Computed values

formula  system  theory  remark  mean ICOHP of the intact back bonds to Ti before the modification (surface O bonded to 1 H of the added atoms) [eV]  mean ICOHP of the intact back bonds to Ti after the modification (surface O bonded to 1 H of the added atoms) [eV]
reconstructed fluorinated rutile TiO₂(110) surface with terminal and bridging F, after adsorption of 3.5 HF/nm²  1.15 nm² cell  r2SCAN+rVV10  a rebuilt layer, which a real surface needn't reach; from a provisional projection; sensitive to the slab's thickness  -6.20  -4.07